Calculated properties

| formula | space group | system | theory | ground-state partial charge on oxygen from Bader analysis [e] | change in O Bader charge relative to the perfect crystal [e] |
|---|---|---|---|---|---|
| monoclinic hafnia | P21/c | Ta-Zr pair (Ta_{Hf}–Zr_{Hf}), charge +1, atom: O with 1 Ta at 2.05 Å, 2 Hf at 2.19 to 2.29 Å and 1 Zr at 2.33 Å, 2.1 Å from the defect | DFT-r2SCAN | -1.32 | 0.03 |